First-principles data

Crystal	System	Theory	Remark	Result
bare Ru(0001)	band of the C-C stretch of CH bonded to two C and Ru (mixed with the bend of CH bonded to two C and Ru; the highest in wavenumber of 4 such; 2 modes per cell) at the reacting site after the step aniline → NHPh* + H* (aniline dissociates at a bond to H), 1.0 nm² cell	PBEsol	the product may have lower forms	mean length of the bonds involved in the stretch 1.446 Å
otherwise H-covered Si(110)	band of the Si-H stretch of SiH bonded to three Si (one mode per cell) at the reacting site after the step SiH4(g) → SiH3* + H* (at two bonded surface atoms (bare Si and bare Si)), 1.3 nm² cell	PBEsol	the product may have lower forms	mean length of the bonds involved in the stretch 1.510 Å
hydroxylated monoclinic HfO2(-111), with 2.3 terminal OH and 2.3 bridging OH per nm²	band of the O-H stretch of OH bonded to two Hf (the lower in wavenumber of 2 such; one mode per cell) at the reacting site after the step O-HfCl3* + H2O → O-HfCl2(OH)* + HCl (earlier: HfCl4 binds at O-H and loses Cl as HCl), 1.3 nm² cell	PBEsol	the product may have lower forms	mean length of the bonds involved in the stretch 0.980 Å
OH-terminated α-cristobalite SiO2(101) with 4.9 single Si-OH groups per nm²	band of the symmetric C-H stretch of CH3 bonded to N (2 modes per cell) at the reacting site after the step O-H* + Mo(NtBu)2(NMe2)2 → O-Mo(NtBu)2(NMe2)* + HNMe2, 1.6 nm² cell	rev-vdW-DF2	the product may have lower forms	mean length of the bonds involved in the stretch 1.108 Å
clean β-Si3N4(0001) surface	band of the symmetric Si-N stretch of N bonded to Hf and two Si (mixed with the skeletal bend at Si bonded to Cl, Hf and three N; one mode per cell) at the reacting site after the step HfCl4 → HfCl3* + Cl*, 1.5 nm² cell	rev-vdW-DF2	the product may have lower forms	mean length of the bonds involved in the stretch 1.738 Å
dimerized Ge(100)-(2×1) slab with one Ge–OH and one Ge–H bond per dimer (all Ge–OH on the same side of the row)	band of the C-H stretch of CH2 bonded to C and N (the higher in wavenumber of 2 such; one mode per cell) at the reacting site after the step O-H* + Hf(NEtMe)4 → O-Hf(NEtMe)3* + HNEtMe, 1.3 nm² cell	r²SCAN+rVV10	the product may have lower forms	mean length of the bonds involved in the stretch 1.098 Å; Cartesian interatomic force constant along the bond 28.5 eV/Å²
α-Al2O3(0001) (hydroxylated, bridging OH: 15.3 nm⁻²)	band of the Mo-F stretch of F bonded to Mo (mixed with the bend of OH bonded to two Al; the higher in wavenumber of 2 such; one mode per cell) at the reacting site after the step O-H* + MoF6 → O-MoF5* + HF, 1.4 nm² cell	PBEsol	the product may have lower forms	mean length of the bonds involved in the stretch 1.869 Å
hydroxylated wurtzite ZnO(0001), with 5.6 bridging OH per nm²	band of the Si-O stretch of O bonded to Si and two Zn (one mode per cell) at the reacting site after the step O-H* + SiMe3(NMe2) → O-SiMe3* + HNMe2, 1.1 nm² cell	PBEsol	the slab has an unscreened polarization field; the product may have lower forms	mean length of the bonds involved in the stretch 1.643 Å